[r2SCAN+D3(BJ)-ATM] CaSr₂Ra₃Se₃Te₃ in Cm: mean electronic relative permittivity = 5.117, long-wavelength refractive index (mean over directions) = 2.262
[r²SCAN] Ag2YBiTe4 in P2/m, on the lattice of Na2YBiTe4 (remark: doubtful): mean electronic relative permittivity = 15.62, long-wavelength refractive index (mean over directions) = 3.952
[r2SCAN+D3(BJ)-ATM] Mg2Cd3S2Te3 in Imm2: mean electronic relative permittivity = 5.793, long-wavelength refractive index (mean over directions) = 2.407
[PBEsol] ilmenite-type NbLiO₃ in R3̄: mean electronic relative permittivity = 4.489, long-wavelength refractive index (mean over directions) = 2.119, birefringence (extraordinary less ordinary index) = -0.420; vs experimental value: NbLiO3 (R3c): electronic permittivity 4.5 (single crystal, at 1060 nm, square of refractive index at 1.06 um), refractive index 2.3 (at 488 nm, 298 K), size of the birefringence 0.09 (single crystal, at 589 nm)
[PBEsol] In₃Na₂Cl₅ in C2/m: mean electronic relative permittivity = 4.838, long-wavelength refractive index (mean over directions) = 2.200
[r2SCAN+D3(BJ)-ATM] K2YTlI6 in R3: mean electronic relative permittivity = 3.485, long-wavelength refractive index (mean over directions) = 1.867, birefringence (extraordinary less ordinary index) = 0.004
[EV93] TaAl₃O₇ in C222₁: mean electronic relative permittivity = 4.140, long-wavelength refractive index (mean over directions) = 2.035
[r2SCAN+D4] CaSr₃O₄ in Pm3̄m: mean electronic relative permittivity = 3.529, long-wavelength refractive index (mean over directions) = 1.879, birefringence (extraordinary less ordinary index) = 0.000
[PBEsol] ZnCdCs₂F₆ in Fm3̄m: mean electronic relative permittivity = 2.795, long-wavelength refractive index (mean over directions) = 1.672, birefringence (extraordinary less ordinary index) = 0.000
[PBEsol] PtSr₂Se in P4/mmm (remark: doubtful): mean electronic relative permittivity = 8.578, mean lattice thermal conductivity at 300 K = 5.103 W/(m K), lattice thermal conductivity across the c axis at 300 K = 5.251 W/(m K), lattice thermal conductivity along the c axis at 300 K = 4.806 W/(m K), mean lattice thermal conductivity at 300 K with a single isotope of each element = 5.188 W/(m K), long-wavelength refractive index (mean over directions) = 2.929
[PBEsol] Ba3AsBr3 in Pm-3m (remark: doubtful): mean electronic relative permittivity = 5.828, long-wavelength refractive index (mean over directions) = 2.414
[r2SCAN+D4] CuNaC₂ in P4/mmm, +2% biaxial strain parallel to (110), zero out-of-plane strain (remark: doubtful): mean electronic relative permittivity = 4.375, long-wavelength refractive index (mean over directions) = 2.092
[r2SCAN+D3(BJ)] CdMg₃SSeTe₂ in Cm: mean electronic relative permittivity = 5.035, long-wavelength refractive index (mean over directions) = 2.244
[HLE16] PbTa2O6 in P4/mmm, +0.75% uniaxial strain along [001]: mean electronic relative permittivity = 5.883, long-wavelength refractive index (mean over directions) = 2.426, birefringence (extraordinary less ordinary index) = -0.038
[r2SCAN+D3(BJ)-ATM] InNbS4 in P2/c (remark: doubtful): mean electronic relative permittivity = 14.13, long-wavelength refractive index (mean over directions) = 3.759
[r2SCAN+D3(BJ)-ATM] InGeO₃ in P3̄1m: mean electronic relative permittivity = 3.820, long-wavelength refractive index (mean over directions) = 1.954
[PBEsol] ZrSrO₃ in R3c: mean electronic relative permittivity = 4.651, long-wavelength refractive index (mean over directions) = 2.157, birefringence (extraordinary less ordinary index) = -0.034
[r²SCAN] Sc₂SrBaTe₆ in Cm: mean electronic relative permittivity = 8.188, long-wavelength refractive index (mean over directions) = 2.861
[N12] ZnSe in I4/m: mean electronic relative permittivity = 5.825, long-wavelength refractive index (mean over directions) = 2.414; vs experimental value: ZnSe (F-43m): electronic permittivity 5.7, refractive index 2.4 (at 2500 nm)
[PBEsol] Cd₄ZnS₃Te₂ in P1 (remark: doubtful): mean electronic relative permittivity = 7.697, long-wavelength refractive index (mean over directions) = 2.774
[r2SCAN+D3(BJ)] Ca₂SiGeO₆ in Fm3̄m: mean electronic relative permittivity = 3.696, long-wavelength refractive index (mean over directions) = 1.923, birefringence (extraordinary less ordinary index) = 0.000
[PBEsol] cubic perovskite CsYbCl3 in Pm-3m, +2.4% uniaxial strain along [110], other dimensions held (remark: doubtful): mean electronic relative permittivity = 2.875, long-wavelength refractive index (mean over directions) = 1.696
[r²SCAN] AgTlGeSe4 in I-4 (remark: doubtful): mean electronic relative permittivity = 9.823, mean lattice thermal conductivity at 300 K = 1.964 W/(m K), lattice thermal conductivity across the c axis at 300 K = 1.958 W/(m K), lattice thermal conductivity along the c axis at 300 K = 1.975 W/(m K), mean lattice thermal conductivity at 300 K with a single isotope of each element = 1.973 W/(m K), long-wavelength refractive index (mean over directions) = 3.134
[PBEsol] K4InI4Br in Cm: mean electronic relative permittivity = 3.604, long-wavelength refractive index (mean over directions) = 1.898